InAlP2 (P-4m2) with O on 6.25% of the P sites (1.4×10²¹ cm⁻³), ordered alloy, periodic array of neutral dopants, at the undoped r2SCAN lattice, no spin-orbit coupling / TASK on r2SCAN geometries (remark: not checked against measurements) / dopant-induced energy shift of the lowest level arising from conduction-band-edge splitting in the majority-spin channel 0.107 eV / majority-spin spectral weight of the lowest CBM sublevel 48 % / energy change from undoped to doped crystal for the second-lowest majority-spin sublevel of the conduction band minimum 0.182 eV / w2 of the split conduction band minimum (majority spin) 24 % / ΔE on doping of the third-lowest level into which the CB edge splits, majority spin 0.391 eV / spectral weight of the third-lowest level into which the conduction band edge splits, majority spin 10 %
germanium-doped cubic SrTiO3 (space group Pm-3m), 12.5% Ti-site substitution, 2.1×10²¹ cm⁻³, periodic array of neutral dopants, at the undoped r2SCAN lattice, no spin-orbit coupling / HSE06 on r2SCAN geometries (remark: not checked against measurements) / doping-induced shift of the lowest level of the split conduction band edge -29.518 eV / spectral weight of the lowest sublevel of the split CBM 8 % / change in energy on doping of the second-lowest level arising from the conduction band edge splitting 0.066 eV / CB-edge spectral weight in the 2nd-lowest split level 68 % / ΔE on doping (3rd-lowest sublevel of the split CB edge) 0.507 eV / w3 of the split conduction band minimum 22 %